DFT results

| compound | space group | system | theory | remark | result |
|---|---|---|---|---|---|
| amorphous oxide with a metal composition of In:Ga:Zn = 4:2:3 | - | In atom (bonded to 5 O at 2.05 to 2.25 Å), defect-free, quenched sample 1 | r2SCAN with semicore states | such values missed their lab check, which had only other elements; a learned potential made the glass | ¹¹⁵In C_Q -230 MHz |
| wurtzite AlN doped with 33.3% Gd on the cation sites | - | stress-free, one quasi-random Al32Gd16N48 cell | PBEsol | not checked against measurements | a lattice parameter 3.354 Å; lattice parameter c 5.221 Å |
| bcc W(100) surface with one Ta adatom per surface cell | - | 161 Å² surface cell | r2SCAN + Boltzmann transport | this method missed its lab check; the bare face reconstructs in this cell | drift-momentum loss fraction 1 − p on electron scattering (specular = 0) 0.659; excess resistivity × film thickness per surface, thick-film limit 12.82 μΩ cm nm; diffuse electron scattering cross section per defect 37.3 Å²; surface-defect resistivity increase times thickness, referred to the clean surface, per 1 nm⁻² of defects 7.26 μΩ cm nm |
| 4H-SiC | - | Ni-on-Si substitution (Ni_Si), on the hexagonal site of Si, net spin 3 μB at charge -1 and 2 μB at charge -2 | r²SCAN | - | ΔQ (-1/-2) 0.67 amu^½ Å; peak atomic displacement for the -1/-2 charge-state pair 0.07 Å |
| wurtzite-phase Al0.75Y0.25N(0001) layer between two copper (111) contacts held at the same potential | - | 8 cation planes thick, ordered alloy with zigzag chains of the rarer cation, fcc Cu strained to fit the film, abrupt single-domain model, at the interface that the polarization points away from | r2SCAN+rVV10 | not checked against measurements | distance between the film's outermost cation plane and the first electrode plane 2.49 Å; electrode rumpling (first atomic layer) 0.34 Å; net Bader charge on the half of the electrode adjacent to the interface 2.68 e/nm²; average Bader charge of the film's outermost N atoms -2.01 e; maximum height of the film's N atoms above its outermost cation plane 0.80 Å |
| Si(111) surface with H termination | - | reaction GeH4(g) + H* → GeH3* + H2(g) (exchange with a surface group; the molecule's Ge atom gives one of its own H atoms to the leaving group, and takes the surface's) at a surface Si atom, 1.15 nm² cell | ωB97M-V//r2SCAN+rVV10 | not checked against measurements; the saddle covers only part of the step | activation energy from the adsorbed state 2.26 eV; TS energy vs. separated reactants 2.08 eV; energy barrier of the reverse surface reaction, from adsorbed products 2.41 eV; overall energy barrier including desorption (largest rise from any state to a later one) 2.26 eV |
| a-InGaO (In:Ga = 1:1) | - | Ga atom (bonded to 5 O at 1.88 to 2.16 Å), defect-free, quenched sample 2 | r2SCAN with semicore states | such values missed their lab check; a learned potential made the glass | ⁷¹Ga quadrupole coupling constant (C_Q) -10.3 MHz |
| a-GaZnO (Ga:Zn = 5:1) | - | O atom (bonded to 2 Ga and 1 Zn; 3.78 Å from the defect) at interstitial H (charge +1; as a hydroxyl; nearest metals Ga at 2.5 Å, Ga at 2.5 Å, Zn at 2.6 Å, Zn at 2.9 Å and Ga at 3.1 Å) | r²SCAN | such values missed their lab check; a learned potential made the glass | ¹⁷O quadrupolar coupling constant C_Q 5.41 MHz; electric field gradient asymmetry parameter 0.16 |
| F-loss channel forming NbCl4⁻ in DEA to gaseous NbFCl4 | - | - | PBE0-D3(BJ)//ωB97X-D3(BJ) | not checked against measurements | Eth (thermochemical, 0 K) 1.86 eV |
| one Cl-for-Al substitution 4.0 Å deep in Al3Ta(110) with Al termination | - | - | rev-vdW-DF2 | this method missed its lab check on pure metals | E_sub (Cl from HCl(g) − ½H2(g), Al to Al(s)) 3.38 eV |
| α-quartz SiO2 | P3221, #154 | Mg–C defect pair (Mg_Si–C_Si), charge -1, spin 1/2, about C1 symmetry, nucleus: C with 3 O at 1.21 to 1.32 Å, part of the defect, 2.55 Å from the atom with the most spin | HSE06 | - | smallest-magnitude principal value of the ¹³C hyperfine tensor -0.97 MHz; principal ¹³C hyperfine coupling constant of intermediate magnitude -1.24 MHz; principal ¹³C hyperfine coupling constant of largest magnitude 1.67 MHz; part of the ¹³C hyperfine constant a_iso due to core-electron spin polarization 0.07 MHz |
| antiferrodistortive SrTiO3 | - | missing Sr atom (v_Sr), charge -1, spin 1/2, about C1 symmetry, nucleus: Sr with 12 O at 2.62 to 2.87 Å, 2.72 Å from the atom with the most spin | HSE06 | this charge is never the stable one; some of the distortion may be the host's own; the isotropic part lacks core polarization | isotropic hyperfine interaction constant A_iso for ⁸⁷Sr 1.84 MHz; dipolar hyperfine coupling constant T of ⁸⁷Sr (A∥ = a_iso + 2T) -0.01 MHz |